When HfO2: the (−111) surface of monoclinic HfO2 with 1 Cl, 1 O and 3 H added, structure 79bf36 is calculated with PBEsol, the energy relative to the initial configuration is -5.23 eV.
We ran PBEsol on Si: silicon with 3 H added and 1 Si removed, in charge state +1, structure 5d60f2 and found that its energy relative to the initial configuration is -0.60 eV.
We ran PBEsol on MoS2: monolayer MoS2 with 2 O and 2 H added, and 2 S removed, structure a37dbb and found that its energy relative to the initial configuration is -3.02 eV.
We ran PBEsol on Al2O3: α-Al2O3 with 3 H added, in charge state +1, structure eae4ed and found that its energy relative to the initial configuration is -0.36 eV.
When Cu: the Cu(111) surface with 2 C and 2 O added, and 1 Cu removed, structure f94cdf is calculated with r2SCAN, the energy relative to the initial configuration is -0.17 eV.
We ran PBEsol on SiO2: α-quartz with 1 O and 3 H added, and 1 Si removed, structure 5003ff and found that its energy relative to the initial configuration is -0.32 eV.
We ran PBEsol on MgO: MgO with 1 B and 2 H added, and 1 Mg removed, in charge state +1, structure d342fe and found that its energy relative to the initial configuration is -1.81 eV.
When ZrO2: monoclinic ZrO2 with 1 C and 1 Y added, and 1 Zr removed, in charge state −1, structure ac316b is calculated with PBEsol, the energy relative to the initial configuration is -0.47 eV.
When AlN: AlN with 1 C and 2 O added, and 2 N removed, structure 9576e8 is calculated with r2SCAN, the energy relative to the initial configuration is -1.55 eV.
We ran PBEsol on Ge: germanium with 2 O and 1 Si added, structure 9a8105 and found that its energy relative to the initial configuration is 0.04 eV.
When WS2: monolayer WS2 with 3 W removed, structure 1c3a2a is calculated with PBEsol, the energy relative to the initial configuration is -0.61 eV.
When SiC: 4H-SiC with 3 C added, in charge state +1, structure 6a2785 is calculated with PBEsol, the energy relative to the initial configuration is -0.36 eV.
We ran PBEsol on GaN: GaN with 1 C, 1 Ga and 1 O added, and 2 N removed, in charge state +1, structure 4f2deb and found that its energy relative to the initial configuration is -0.04 eV.
When Ru: the Ru(0001) surface with 3 C and 1 O added, structure 9dfb0c is calculated with PBEsol, the energy relative to the initial configuration is -0.24 eV.
When InSe: monolayer InSe with 3 S added and 1 Se removed, structure 7a15b4 is calculated with r2SCAN, the energy relative to the initial configuration is -2.53 eV.
We ran r2SCAN on InP: InP with 2 C and 2 O added, and 1 In and 1 P removed, in charge state −2, structure 5bdcf9 and found that its energy relative to the initial configuration is -3.46 eV.